| compound | space group | functional | width of the energy range where the principal components of Re ε differ in sign [eV] | absorptive part ε2 of the interband dielectric function averaged from 800 to 2500 nm |
|---|---|---|---|---|
| terbium nickel boride TbNi₄B | P6/mmm, #191 | r2SCAN | 0.00 | 46 |
| strontium copper aluminum silicide Sr₂Cu₄AlSi | P3̄m1, #164 | r2SCAN | 0.32 | 20 |